{"compound": "Cl₃CsTl", "space_group": "Fm3̄m", "method": "PBE", "harmonic mean of the directional hole effective masses [m_e]": 0.650}
{"compound": "CGe₂Si₂Sn", "space_group": "P3m1", "system": "at 8 GPa", "method": "rev-vdW-DF2", "electronic DOS in a window of about ±0.2 eV centered on the Fermi energy [states/eV per atom]": 0.354}